DFT results

crystal, space group, system, method, remark, result, observed
SrGeOSe2, P212121, "(100) surface, 4.6 Å film", r2SCAN+rVV10, -, "calculated direct gap E_g,dir 2.751 eV", "bulk SrGeOSe2 (orthorhombic, P212121): band gap 3.16 eV"
(001)-oriented B-Ta2O5 surface, -, 8.0 Å film, HSE06, -, VBM depth below vacuum 9.49 eV, -
monoclinic Pb7S4Se3, No. 12, -, HSE06, -, calculated max. energy gap near E_F 0.806 eV; calculated energy gap between occupied and unoccupied states 0.806 eV, -
orthorhombic GaNi2Co5, No. 38, "Cd(Ga) defect, 1 in 4", r²SCAN, -, substitution energy 1.88 eV, -
(100)-oriented orthorhombic GaFe5 surface, No. 65, 7.8 Å film, HSE06, -, calculated energy gap 0.00 eV, -
(001)-oriented orthorhombic AlFe surface, No. 74, 4.1 Å film, r²SCAN, -, net magnetization 1.32 μB per atom, -
tetragonal Ni2RuW, No. 119, -, PET-OMat-S (machine-learned potential), -, bulk modulus B_0 247 GPa, -
CoAl3, P-3m1, "neutral Co vacancy, 36-atom cell, Al-rich", PBEsol, -, formation energy 0.58 eV, -
In4P3Sb, R3m, "neutral P vacancy (site 3 of 3), 32-atom cell", optB88-vdW, "doubtful: the moment doesn't fit the electron count, so bands are partly filled on this k-mesh", net magnetic moment of the simulation cell (spin only) 0.525 μB; largest atomic spin magnetic moment 0.102 μB, -
U2O2Cl5, Cmmm, -, HSE06+SOC, -, net magnetization 0.28 μB per atom, -
tetragonal TaHfSi, No. 139, -, PBEsol, -, ΔH_f -0.70 eV per atom, -
(010)-oriented orthorhombic InTi4 surface, No. 71, 3.9 Å film, r2SCAN+SOC, doubtful: it includes the strain energy of another functional's geometry, γ_surf 1.77 J m-2, -